First-principles data

- Al–N bond cleavage in Al(OH)2(H2O)-NHAl(OH)2(H2O) (a cluster model of AlN) by NH3 in aqueous solution, 3 additional explicit waters, etchant concentration 1 mol/L, via initial coordination of the entering group to the metal: ωB97M-V/SMD//B3LYP-D4 (remark: this method missed its lab check; includes the metal's uptake of water; the metal may hold too few waters; forms with a further bridge, which can be much lower, were left out) electronic energy of the second transition state relative to the separated reactants (Al-N breaks) -42.6 kJ/mol, electronic energy of the product complex relative to the separated reactants -144.4 kJ/mol